aqueous conversion of [Ru(C2O4)(OH)(H2O)3]⁻ (octahedral, singlet, ligand bound by 2 carboxyl O) to [Ru(C2O4)(OH)(H2O)4]⁻ (octahedral, singlet, ligand bound by 1 carboxyl O), balanced by liquid water; ligand, in any protonation state: oxalate by PBE0-D3(BJ)/SMD//B3LYP-D4 with no outer waters (remark: not checked against measurements) -> standard Gibbs energy change at 25 °C 28.8 kJ/mol
aqueous conversion of [Hf(C2H3O2)2(H2O)4]²⁺ (dodecahedral, singlet, ligand bound by 4 carboxyl O) to [Hf(C2H3O2)2(H2O)6]²⁺ (dodecahedral, singlet, ligand bound by 2 carboxyl O), balanced by liquid water; ligand, in any protonation state: acetate by r2SCAN-D4/SMD//B3LYP-D4 with no outer waters (remark: not checked against measurements) -> standard Gibbs energy change at 25 °C 24.1 kJ/mol
aqueous conversion of [La(H3SiO4)2(H2O)6]⁺ (square antiprismatic, singlet, ligand bound by 2 O, protonated at O ×6) to [La(H3SiO4)2(H2O)4]⁺ (octahedral, singlet, ligand bound by 2 O, protonated at O ×6), balanced by liquid water; ligand, in any protonation state: silicate by PBE0-D3(BJ)/SMD//B3LYP-D4 with no outer waters (remark: not checked against measurements) -> standard Gibbs energy change at 25 °C 12.0 kJ/mol
the aqueous conversion of [Sr(NH2OH)(OH)(H2O)6]⁺ (dodecahedral, singlet, ligand bound by 1 amine N, protonated at O on N) to [Sr(NH2O)(H2O)7]⁺ (dodecahedral, singlet, ligand bound by 1 O on N), balanced by liquid water; ligand, in any protonation state: hydroxylamine by LC-ωPBE-D3(BJ)/SMD//B3LYP-D4 with no outer waters (remark: not checked against measurements) -> standard Gibbs energy change at 25 °C 13.4 kJ/mol
aqueous conversion of [Ge(C2H4O2)(OH)3]⁻ (trigonal bipyramidal, singlet, ligand bound by 2 alcohol O) to [Ge(C2H5O2)(OH)4]⁻ (trigonal bipyramidal, singlet, ligand bound by 1 alcohol O, protonated at alcohol O), balanced by liquid water; ligand, in any protonation state: ethylene glycol by r2SCAN-D4/SMD//B3LYP-D4 with no outer waters (remark: not checked against measurements) -> standard Gibbs energy change at 25 °C 24.3 kJ/mol
aqueous conversion of [Ga(C5H10NO2S)(H2O)4]²⁺ (octahedral, singlet, ligand bound by 1 amine N and 1 carboxyl O) to [Ga(C5H10NO2S)(H2O)3]²⁺ (octahedral, singlet, ligand bound by 1 amine N, 1 carboxyl O and 1 thioether S), balanced by liquid water; ligand, in any protonation state: L-methioninate by r2SCAN-D4/SMD//B3LYP-D4 with no outer waters (remark: not checked against measurements) -> standard Gibbs energy change at 25 °C 5.5 kJ/mol
the aqueous conversion of [Zr(C6H4NO2)(OH)(H2O)5]²⁺ (square antiprismatic, singlet, ligand bound by 1 carboxyl O and 1 ring N) to [Zr(C6H4NO2)(OH)(H2O)4]²⁺ (capped trigonal prismatic, singlet, ligand bound by 1 carboxyl O and 1 ring N), balanced by liquid water; ligand, in any protonation state: picolinate by ωB97M-V/SMD//B3LYP-D4 with 12 explicit outer waters and a learned potential's vibrations (remark: not checked against measurements; unsure by about 10 kJ/mol) -> standard Gibbs energy change at 25 °C 12.0 kJ/mol
the aqueous conversion of [Ni(NH3)(H2O)5]³⁺ (octahedral, doublet) to [Ni(NH3)(H2O)5]³⁺ (octahedral, quartet) by PBE0-D3(BJ)/SMD//B3LYP-D4 with no outer waters (remark: not checked against measurements) -> standard Gibbs energy change at 25 °C 54.6 kJ/mol
aqueous conversion of [TaO(H2SiO4)(OH)3(H2O)]²⁻ (distorted octahedral, singlet, ligand bound by 1 O, protonated at O ×2) to [TaO(H2SiO4)(OH)3]²⁻ (octahedral, singlet, ligand bound by 2 O, protonated at O ×2), balanced by liquid water; ligand, in any protonation state: silicate by LC-ωPBE-D3(BJ)/SMD//B3LYP-D4 with no outer waters (remark: not checked against measurements) -> standard Gibbs energy change at 25 °C -0.8 kJ/mol
aqueous conversion of [Zr(H3SiO4)(OH)2(H2O)3]⁺ (distorted octahedral, singlet, ligand bound by 1 O, protonated at O ×3) to [Zr(H3SiO4)(OH)2(H2O)4]⁺ (pentagonal bipyramidal, singlet, ligand bound by 1 O, protonated at O ×3), balanced by liquid water; ligand, in any protonation state: silicate by PBE0-D3(BJ)/SMD//B3LYP-D4 with no outer waters (remark: not checked against measurements) -> standard Gibbs energy change at 25 °C 39.1 kJ/mol
aqueous conversion of [WF2(OH)3(H2O)]⁻ (octahedral, triplet) to [WF2(OH)3]⁻ (trigonal bipyramidal, triplet), balanced by liquid water by LC-ωPBE-D3(BJ)/SMD//B3LYP-D4 with no outer waters (remark: not checked against measurements) -> standard Gibbs energy change at 25 °C -2.2 kJ/mol
aqueous conversion of [Hg(NO3)(OH)(H2O)2] (distorted seesaw, singlet, ligand bound by 1 O) to [Hg(NO3)(OH)(H2O)] (T-shaped, singlet, ligand bound by 1 O), balanced by liquid water; ligand, in any protonation state: nitrate by ωB97M-V/SMD//B3LYP-D4 with no outer waters (remark: not checked against measurements) -> standard Gibbs energy change at 25 °C -4.0 kJ/mol
aqueous conversion of [Mn(C3H4N2)2(H2O)4]²⁺ (octahedral, sextet, ligand bound by 2 ring N, protonated at ring N ×2) to [Mn(C3H4N2)2(H2O)5]²⁺ (pentagonal bipyramidal, sextet, ligand bound by 2 ring N, protonated at ring N ×2), balanced by liquid water; ligand, in any protonation state: imidazole by ωB97M-V/SMD//B3LYP-D4 with no outer waters (remark: not checked against measurements) -> standard Gibbs energy change at 25 °C 20.9 kJ/mol
aqueous conversion of [Mn(C2O4)2(H2O)2]²⁻ (distorted octahedral, sextet, ligand bound by 4 carboxyl O) to [Mn(C2O4)2(H2O)3]²⁻ (octahedral, sextet, ligand bound by 3 carboxyl O), balanced by liquid water; ligand, in any protonation state: oxalate by LC-ωPBE-D3(BJ)/SMD//B3LYP-D4 with no outer waters (remark: not checked against measurements) -> standard Gibbs energy change at 25 °C 30.1 kJ/mol
aqueous conversion of [V(C2H4O2)(OH)(H2O)4]²⁺ (octahedral, triplet, ligand bound by 1 carboxyl O, protonated at carboxyl O) to [V(C2H3O2)(H2O)6]²⁺ (capped trigonal prismatic, triplet, ligand bound by 1 carboxyl O), balanced by liquid water; ligand, in any protonation state: acetate by ωB97M-V/SMD//B3LYP-D4 with no outer waters (remark: not checked against measurements) -> standard Gibbs energy change at 25 °C 37.6 kJ/mol
the aqueous conversion of [Sc(C2H4NO2)2(H2O)3]⁺ (capped octahedral, singlet, ligand bound by 2 amine N and 2 carboxyl O) to [Sc(C2H4NO2)2(H2O)4]⁺ (dodecahedral, singlet, ligand bound by 2 amine N and 2 carboxyl O), balanced by liquid water; ligand, in any protonation state: glycinate by PBE0-D3(BJ)/SMD//B3LYP-D4 with no outer waters (remark: not checked against measurements) -> standard Gibbs energy change at 25 °C 14.7 kJ/mol
aqueous conversion of [Pb(C3H3O4)(H2O)3]⁺ (roughly square pyramidal, singlet, ligand bound by 2 carboxyl O, protonated at carboxyl O) to [Pb(C3H3O4)(H2O)5]⁺ (capped trigonal prismatic, singlet, ligand bound by 2 carboxyl O, protonated at carboxyl O), balanced by liquid water; ligand, in any protonation state: malonate by r2SCAN-D4/SMD//B3LYP-D4 with no outer waters (remark: not checked against measurements) -> standard Gibbs energy change at 25 °C 5.7 kJ/mol
the aqueous conversion of [Ca(SO4)(H2O)7] (square antiprismatic, singlet, ligand bound by 1 sulfuryl O) to [Ca(SO4)(H2O)5] (pentagonal bipyramidal, singlet, ligand bound by 2 sulfuryl O), balanced by liquid water; ligand, in any protonation state: sulfate by ωB97M-V/SMD//B3LYP-D4 with no outer waters (remark: not checked against measurements) -> standard Gibbs energy change at 25 °C -12.7 kJ/mol
aqueous conversion of [Ce(NO2)(H2O)7]²⁺ (distorted capped square antiprismatic, doublet, ligand bound by 2 O) to [Ce(NO2)(H2O)8]²⁺ (tricapped trigonal prismatic, doublet, ligand bound by 1 N), balanced by liquid water; ligand, in any protonation state: nitrite by LC-ωPBE-D3(BJ)/SMD//B3LYP-D4 with no outer waters (remark: not checked against measurements) -> standard Gibbs energy change at 25 °C 26.6 kJ/mol
aqueous conversion of [As(H2PO4)2(OH)] (trigonal pyramidal, singlet, ligand bound by 2 phosphoryl O, protonated at phosphoryl O ×4) to [As(H2PO4)2(OH)(H2O)] (seesaw, singlet, ligand bound by 2 phosphoryl O, protonated at phosphoryl O ×4), balanced by liquid water; ligand, in any protonation state: phosphate by PBE0-D3(BJ)/SMD//B3LYP-D4 with no outer waters (remark: not checked against measurements) -> standard Gibbs energy change at 25 °C 18.2 kJ/mol
aqueous conversion of [TeO2(C6H4O2)(OH)2]²⁻ (octahedral, singlet, ligand bound by 2 phenolic O) to [TeO2(C6H5O2)(OH)3]²⁻ (octahedral, singlet, ligand bound by 1 phenolic O, protonated at phenolic O), balanced by liquid water; ligand, in any protonation state: catecholate by r2SCAN-D4/SMD//B3LYP-D4 with no outer waters (remark: not checked against measurements) -> standard Gibbs energy change at 25 °C 28.0 kJ/mol
aqueous conversion of [Ta(C2O4)3(H2O)2]⁻ (dodecahedral, singlet, ligand bound by 6 carboxyl O) to [Ta(C2HO4)(C2O4)2(OH)]⁻ (pentagonal bipyramidal, singlet, ligand bound by 6 carboxyl O, protonated at carboxyl O), balanced by liquid water; ligand, in any protonation state: oxalate by r2SCAN-D4/SMD//B3LYP-D4 with no outer waters (remark: not checked against measurements) -> standard Gibbs energy change at 25 °C -8.4 kJ/mol
aqueous conversion of [SbBr(OH)2(H2O)] (seesaw, singlet) to [SbBr(OH)2(H2O)2] (square pyramidal, singlet), balanced by liquid water by ωB97M-V/SMD//B3LYP-D4 with no outer waters (remark: not checked against measurements) -> standard Gibbs energy change at 25 °C 10.9 kJ/mol
aqueous conversion of [WO2(C7H4O3)(OH)2]²⁻ (distorted octahedral, singlet, ligand bound by 1 carboxyl O and 1 phenolic O) to [WO3(C7H4O3)]²⁻ (trigonal bipyramidal, singlet, ligand bound by 1 carboxyl O and 1 phenolic O), balanced by liquid water; ligand, in any protonation state: salicylate by ωB97M-V/SMD//B3LYP-D4 with no outer waters (remark: not checked against measurements) -> standard Gibbs energy change at 25 °C 6.8 kJ/mol